Computed values

When the gas-phase reaction AlH2(OEt) → AlH2(OH) + C2H4 is calculated with ωB97M(2)//PBE0-D3(BJ) (remark: not checked against measurements), the single-step enthalpy barrier at 298 K is 267.6 kJ mol⁻¹.
When the gas-phase reaction SiI4 + HF → SiFI3 + HI is calculated with ωB97M-V//PBE0-D3(BJ) (remark: not checked against measurements; the barrier from the reactants' complex may be much higher), the H_TS − ΣH(separated reactants) at 298 K, one step is 120.1 kJ mol⁻¹, the Gibbs free energy of activation at 298 K and 1 bar (one step, relative to separated reactants) is 156 kJ mol⁻¹, the Gibbs free energy of activation at 500 K and 1 bar (one step, relative to separated reactants) is 181 kJ mol⁻¹ and the Gibbs free energy of activation at 700 K and 1 bar (one step, relative to separated reactants) is 206 kJ mol⁻¹.
We ran r2SCAN-D4//ωB97X-D3(BJ) (ωB97X-V for some structures) on the gas-phase reaction MoOF4 + SiF(OSiH3)3 → Mo(OSi(OSiH3)3)F5 (second reactant: a molecular model of a fluoride; surface modeled: silica) (remark: not checked against measurements) and found that its enthalpic barrier at 298 K from infinitely separated reactants along the singlet reaction path is 100.2 kJ mol⁻¹.
When the gas-phase silylation Al(CH3)2Cl + SiH4 → Al(SiH3)(CH3)2 + HCl is calculated with PBE0-D3(BJ)//ωB97X-D3(BJ) (remark: not checked against measurements; the saddle lies below the separated products), the enthalpic barrier at 298 K from infinitely separated reactants along the singlet reaction path is 141.1 kJ mol⁻¹.